{"formula": "HfRh2Cu", "sg": "P4/mmm, tetragonal", "xc": "LDA", "DOS within ~0.4 eV of E_F [states/eV per atom]": 0.856}
{"formula": "Sc5MoN6", "sg": "C2/m", "case": "O substituting for N (site 2 of 2), 1 in 18", "xc": "PBEsol", "DOS within ~0.4 eV of E_F [states/eV per atom]": 0.356}
{"formula": "E-phase TiNiSi", "case": "neutral Si-on-Ni antisite defect (Si(Ni)), 24-atom cell", "xc": "LDA", "DOS within ~0.4 eV of E_F [states/eV per atom]": 0.595}
{"formula": "VWRh6", "sg": "P-6m2, hexagonal", "xc": "r2SCAN+SOC", "DOS within ~0.4 eV of E_F [states/eV per atom]": 0.681}
{"formula": "Sc5Te2", "sg": "Cmcm, orthorhombic", "case": "neutral Te-site vacancy (V(Te)) (site 1 of 2), 28-atom cell", "xc": "SG4", "DOS within ~0.4 eV of E_F [states/eV per atom]": 1.089}
{"formula": "Zr7C3N4", "sg": "Cm, monoclinic", "case": "neutral C-site vacancy (V(C)) (site 1 of 3), 42-atom cell", "xc": "PBEsol", "DOS within ~0.4 eV of E_F [states/eV per atom]": 0.266}
{"formula": "Hf2TaMoSi2", "sg": "Pmc21", "xc": "HSE06", "DOS within ~0.4 eV of E_F [states/eV per atom]": 0.209}
{"formula": "dimolybdenum carbide", "sg": "P-31m, trigonal", "case": "P atom occupying a C lattice site (P(C)) (site 2 of 2), 1 in 9", "xc": "PBEsol", "DOS within ~0.4 eV of E_F [states/eV per atom]": 0.666}
{"formula": "Y2SiS", "sg": "I41/amd, tetragonal", "case": "neutral S self-interstitial (S(i)), 32-atom cell", "xc": "LDA", "DOS within ~0.4 eV of E_F [states/eV per atom]": 0.262}
{"formula": "Cu3AsS4", "sg": "P-43m", "case": "F substituting for S, 1 in 16", "xc": "r2SCAN", "remark": "doubtful: the average over energy may be far from the value at the Fermi level itself, and can even change the other way", "DOS within ~0.4 eV of E_F [states/eV per atom]": 0.339}
{"formula": "NiCu6Zn", "sg": "P4/mmm, tetragonal", "xc": "BLYP", "DOS within ~0.4 eV of E_F [states/eV per atom]": 0.348}
{"formula": "TaW2Mo", "sg": "Immm, orthorhombic", "xc": "HSE06", "DOS within ~0.4 eV of E_F [states/eV per atom]": 0.345}
{"formula": "V6MoAl", "sg": "Pm-3, cubic", "case": "neutral Al-site vacancy (v(Al)), 32-atom cell", "xc": "mBEEF", "DOS within ~0.4 eV of E_F [states/eV per atom]": 1.217}
{"formula": "Co2PtNi", "sg": "P4/mmm, tetragonal", "xc": "r2SCAN+rVV10", "DOS within ~0.4 eV of E_F [states/eV per atom]": 0.788, "near-E_F spin polarization [%]": -65.19, "maximum local spin moment [μB]": 2.088}
{"formula": "MgWPt2", "sg": "P4/mmm, tetragonal", "case": "neutral Pt-site vacancy (V(Pt)), 32-atom cell", "xc": "PBEsol", "DOS within ~0.4 eV of E_F [states/eV per atom]": 0.488}
{"formula": "Co6Ga5Al", "sg": "Cmmm, orthorhombic", "case": "neutral Ga-site vacancy (V(Ga)) (site 2 of 3), 36-atom cell", "xc": "HSE06", "DOS within ~0.4 eV of E_F [states/eV per atom]": 0.168}
{"formula": "Hf6Al2N", "sg": "Fm-3m, cubic", "case": "neutral interstitial H (H(i)), 36-atom cell", "xc": "HSE12s", "DOS within ~0.4 eV of E_F [states/eV per atom]": 0.598}
{"formula": "Ba2SrReO6", "sg": "C2/m", "case": "neutral Cu interstitial, 30-atom cell", "xc": "r2SCAN+rVV10", "DOS within ~0.4 eV of E_F [states/eV per atom]": 0.253}
{"formula": "ScZr2As", "sg": "Cmcm, orthorhombic", "case": "Sb atom occupying an As lattice site (Sb(As)), 1 in 6", "xc": "r2SCAN+SOC", "DOS within ~0.4 eV of E_F [states/eV per atom]": 0.814}
{"formula": "Ba2Pt3Cu", "sg": "R-3m, rhombohedral", "xc": "r2SCAN", "DOS within ~0.4 eV of E_F [states/eV per atom]": 0.411, "G_H [GPa]": 34.23, "VRH-averaged elastic modulus E [GPa]": 92.02, "elastic stiffness constant C11 [GPa]": 156.1, "elastic stiffness constant C12 [GPa]": 75.05, "elastic stiffness constant C13 [GPa]": 67.29}
{"formula": "LaPt4CuGa2", "sg": "R-3m, rhombohedral", "case": "Zn atom occupying a Ga lattice site (Zn(Ga)), 12.5% Zn", "xc": "PBEsol", "DOS within ~0.4 eV of E_F [states/eV per atom]": 0.430}
{"formula": "VGa2O4", "sg": "Imma, orthorhombic", "case": "neutral O-site vacancy (v(O)) (next to 2 Ga and 2 V), 28-atom cell", "xc": "r2SCAN", "DOS within ~0.4 eV of E_F [states/eV per atom]": 0.174, "M_tot per cell [μB]": 0.000, "maximum local spin moment [μB]": 2.216}
{"formula": "InAl5N3P3", "sg": "P3m1, trigonal", "case": "neutral N self-interstitial (N(i)), 48-atom cell", "xc": "HSE06", "DOS within ~0.4 eV of E_F [states/eV per atom]": 0.109}
{"formula": "5H-CaAlSi", "case": "Sn atom occupying a Si lattice site (Sn(Si)) (site 3 of 3), 1 in 20", "xc": "LDA", "DOS within ~0.4 eV of E_F [states/eV per atom]": 0.344}
{"formula": "WTiC2", "sg": "Pmm2, orthorhombic", "case": "Zr atom occupying a Ti lattice site (Zr(Ti)), 1 in 8", "xc": "r2SCAN", "DOS within ~0.4 eV of E_F [states/eV per atom]": 0.663}
{"formula": "PtPd3Ga4", "sg": "R3, rhombohedral", "xc": "r2SCAN+SOC", "DOS within ~0.4 eV of E_F [states/eV per atom]": 0.248}
{"formula": "HfTaB4", "sg": "P6/mmm", "xc": "HISS", "DOS within ~0.4 eV of E_F [states/eV per atom]": 0.195}
{"formula": "Zr2InC", "sg": "R-3m, rhombohedral", "case": "Sn atom occupying an In lattice site (Sn(In)), 1 in 7", "xc": "MS1", "DOS within ~0.4 eV of E_F [states/eV per atom]": 0.294}
{"formula": "NiAs-type titanium monosulfide", "case": "Sb atom occupying a Ti lattice site (Sb(Ti)), 1 in 18", "xc": "r2SCAN", "DOS within ~0.4 eV of E_F [states/eV per atom]": 0.620}
{"formula": "InGa3N3As", "sg": "Cm, monoclinic", "case": "Si atom occupying a N lattice site (Si(N)) (next to 3 Ga and 1 In), 1 in 12", "xc": "r2SCAN", "DOS within ~0.4 eV of E_F [states/eV per atom]": 0.084}
{"formula": "ZrAgZnSn", "sg": "Pmmm", "xc": "PBEsol", "DOS within ~0.4 eV of E_F [states/eV per atom]": 0.360}
{"formula": "CoGaGe", "sg": "P4/nmm, tetragonal", "case": "Au atom occupying a Co lattice site (Au(Co)), 1 in 8", "xc": "BEEF-vdW", "DOS within ~0.4 eV of E_F [states/eV per atom]": 0.440, "near-E_F spin polarization [%]": -7.28, "M_tot per cell [μB]": 4.446, "maximum local spin moment [μB]": 0.679}